Calculated properties

Crystal & Symmetry & Case & Functional & Strain energy per atom [meV per atom] & Mean in-plane normal stress in the tension-positive convention [GPa] \\
\hline
rhombohedral ZnSnO$_3$ (zinc metastannate) & R3c, No. 161 & +2% equibiaxial strain in (0001) & rigid-ion Morse (force field) & 8.898 & 6.314 \\